Simulation summary

Within dielectric-dependent range-separated hybrid r²SCAN, P_W in free-standing monolayer 2H-WSe2 (remark: such values missed their lab check) is found to have a transition level above valence band (+1/0) of 0.44 eV, a transition level below conduction band (+1/0) of 2.13 eV, a transition level relative to the vacuum level (+1/0) of -5.32 eV, a transition level above valence band (0/-1) of 1.33 eV, a transition level below conduction band (0/-1) of 1.25 eV and a transition level relative to the vacuum level (0/-1) of -4.44 eV. Within RPBE//rev-vdW-DF2, the reaction HCl* → Cl* + H* on Ru/Si-terminated CsCl-type RuSi(110) precovered with 8.2 Cl per nm² (lateral cell area: 0.97 nm²) (remark: the surface itself rearranges; the layer rearranges into a higher form than its reference, and a lower one may exist; the layer rearranges into a lower form than its reference; the layer has a lower arrangement that the search missed; the search may have missed a lower arrangement of the layer) is found to have a reverse activation barrier from the separately adsorbed products of 0.21 eV. The reaction OH* + CF3COOH → O2CCF3* + H2O (surface group's replacement) on hydroxylated monoclinic HfO2(-111), with 2.3 terminal OH and 2.3 bridging OH per nm² (1.31 nm² cell) was studied in rev-vdW-DF2//r²SCAN+rVV10 (remark: not checked against measurements; a barrierless path may exist; a higher saddle may lie on the way; the saddle covers only a later part of the step; the saddle covers only part of the step; the saddle may be that of another motion), where its reverse barrier (from the adsorbed products) equals 0.32 eV. Ag on Hf's site in HfZrO4 in Pc (polar orthorhombic phase, Hf and Zr in alternate (001) planes, charge 0, spin 1/2, about C1 symmetry, nucleus: O with 2 Hf at 2.10 to 2.14 Å, 1 Zr at 2.19 Å and 1 O at 2.20 Å, 2.2 Å from the atom with the most spin) was studied in DD-PBE0 on HSE06 geometries, where its isotropic ¹⁷O hyperfine coupling a equals -49.8 MHz, its axial ¹⁷O hyperfine coupling b (A∥ = a + 2b) equals -57.0 MHz, its quadrupole coupling eQVzz/h of ¹⁷O equals -4.75 MHz and its net spin on the atom (in its Voronoi cell) equals 0.349 electrons. Within optB88-vdW//rev-vdW-DF2, the reaction H2* + I* → HI* + H* on Al/Cu-terminated θ-CuAl2(101) (remark: not checked against measurements) is found to have a reaction energy (each species adsorbed separately) of 1.26 eV. the cleavage of the Si–O bond by H3PO4 in water for the Si(OH)3-OSi(OH)3 cluster model of SiO2 (associative path, 1 extra explicit water, 1 M etchant) was studied in ωB97M-V/SMD//B3LYP-D4 (remark: this method missed its lab check), where its Gibbs energy of the reactant complex relative to the separated reactants (25 °C) equals -4.6 kJ/mol, its Gibbs energy of the first transition state relative to the separated reactants (Si-O forms and H transfer, 25 °C) equals 62.9 kJ/mol, its Gibbs energy of the first intermediate relative to the separated reactants (adduct, 25 °C) equals 32.5 kJ/mol, its Gibbs energy of the second transition state relative to the separated reactants (2 H transfers, 25 °C) equals 72.0 kJ/mol, its Gibbs energy of the second intermediate relative to the separated reactants (adduct, 25 °C) equals 53.5 kJ/mol and its Gibbs energy of the third transition state relative to the separated reactants (Si-O breaks, 25 °C) equals 63.1 kJ/mol. One impact of a neutral 25 eV Ar atom on initially bare TiN(100), after 11.2 exchanges per nm² of N for 2 O (incident along the normal, on a line that passes 1.72 Å from O 0.4 Å above the top and 1.61 Å from O 0.2 Å above the top, slab at 0 K) was studied in r²SCAN molecular dynamics (remark: not checked against measurements; one trajectory, not a mean), where its kinetic energy of the reflected Ar equals 2.71 eV, its share of its energy that the reflected Ar keeps equals 10.8 %, its exit angle of the reflected Ar (from the normal) equals 14 degrees and its scattering angle of the reflected Ar (from its incident direction) equals 166 degrees. Within ωB97M-V/SMD//B3LYP-D4, the transition state of the second step of aqueous silicon–nitrogen bond cleavage by H2PO4⁻ in the silicon nitride model compound Si(NHSiH3)F2–NHSiH3 (3 further explicit waters, etchant at 1 mol/L, associative path; at this point: 2 H transfers) is found to have a Si-N Wiberg bond order (bond to the leaving group) of 0.61, an intrinsic atomic orbital charge on the central Si of 1.87 e and an intrinsic atomic orbital charge on the leaving N of -1.08 e. the reaction Al(CH3)3(g) + RuO4(g) → RuAl(s) + 3 CO(g) + 9/2 H2(g) + 1/2 O2(g) was studied in rev-vdW-DF2 (remark: this method missed its lab check, putting depositions too far uphill), where its electronic reaction energy equals 1.01 eV, its reaction free energy with each gas at 1 bar (200 °C) equals -3.37 eV, its reaction free energy with each gas at 1 bar (300 °C) equals -4.11 eV and its reaction free energy with each gas at 1 bar (400 °C) equals -4.85 eV. Within PBEsol on HSE06 geometries, Be_Al in alpha-Al2O3 (defect charge 0, electron spin 1/2, point symmetry ~C1) is found to have a net spin on all the Al atoms of -0.01 electrons, a net spin on all the Be atoms of 0.00 electrons and a net spin on all the O atoms of 1.01 electrons. Vacancy-mediated Zr diffusion in NbC in Fm-3m, no. 225 (on the Nb sublattice, in a pair with one Nb vacancy) was studied in RPBE on r²SCAN geometries (remark: not checked against measurements; the ideal crystal is unstable in this method), where its solute-vacancy binding energy (positive if they attract) equals -0.04 eV. SF6 on bare La2O3(0001) in its hexagonal polymorph (undissociated, 0.83 molecules/nm²) was studied in HSE06-D3//r²SCAN+rVV10 (remark: not checked against measurements; at best metastable, as a reacted form is lower in r2SCAN+rVV10), where its adsorption energy (negative if bound) equals -0.34 eV. Within r²SCAN molecular dynamics, the recoil ejection of H from the surface of Si(111):H (one H per top Si atom) plus 3.5 nm⁻² of extra H (one trajectory with 4.112 eV imparted along the outward normal to the topmost atom, H, held to the surface by 1 H-Si bond, 1.15 nm² surface cell at 0 K) is found to have a greatest force pulling the H back of 2.74 eV/Å, a rise of the H at the greatest force of 0.80 Å, an angle of its flight from the normal (as the H comes clear) of 45 degrees, a kinetic energy of its lateral motion (as the H comes clear) of 0.20 eV, a kinetic energy of the slab (as the H comes clear) of 0.04 eV and a largest displacement in the slab (as the H comes clear) of 0.19 Å. Within PW6B95-D3(BJ)//ωB97X-D3(BJ), the reactant complex of the gas-phase oxygen transfer TaHCp2 + N2O → TaH(O)Cp2 + N2 (triplet spin state) (remark: not checked against measurements; strong spin-orbit coupling is left out) is found to have an enthalpy at 298 K relative to the separated reactants of -47.1 kJ/mol. An ordered monolayer of the carboxylic acid C13H26O2 (R-COOH → RCOO* + ½ H2, R = dodecyl) on bare CoSi2(111), ending in a Si-Co-Si trilayer (areal density 5.47 nm⁻², 2-molecule supercell) was studied in rev-vdW-DF2 (remark: this kind of calculation missed its lab check; such tilts were far too large; includes a rearrangement of the surface), where its mean tilt of the tails from the surface normal equals 20.5 degrees. Within LAK on r²SCAN geometries, an O atom (neighbours Zn at 1.85 Å (which has 3 O), Zn at 1.98 Å (4 O), In at 2.08 Å (4 O); 2.38 Å from the defect) with the most spin in its sphere at interstitial H (charge 0; as H on metal; nearest metals Zn at 1.8 Å, In at 2.2 Å, In at 2.8 Å, In at 3.0 Å and Zn at 3.1 Å) in amorphous In-Zn oxide (In:Zn = 5:1) (remark: a learned potential made the glass; the structure isn't a minimum in HSE06; this form is never the stable one in HSE06) is found to have a net s spin on the atom (in its PAW sphere) of 0.006 electrons and a net p spin on the atom (in its PAW sphere) of 0.270 electrons.